- cubic Cl6Rb2Sb (#225), (111) facet, 5.8-Å-thick slab: PBEsol work function 5.2 eV
- GaSb, (100) film, about 11 Å thick: LDA work function 4.6 eV
- PtCoO2 (R-3m), (11-20) surface, 7.0 Å film: PBEsol work function 4.6 eV
- monoclinic CoGe2Mn (#12), (100) facet, 5.5-Å-thick slab: vdW-DF-cx work function 4.4 eV
- orthorhombic NiSi2Zr (#31), (100) facet, 9.6-Å-thick slab: PBEsol work function 4.1 eV
- tetragonal CCr2NNb2 (#99), (110) facet, 6.4-Å-thick slab: PBE (remark: doubtful) work function 3.8 eV
- trigonal CoIr2 (#164), (0001) facet, 12.7-Å-thick slab: PW91 work function 5.3 eV
- AlPd, (001)-cut slab, thickness ≈ 7 Å, Pt substituted for the outermost Al: PBE work function 4.9 eV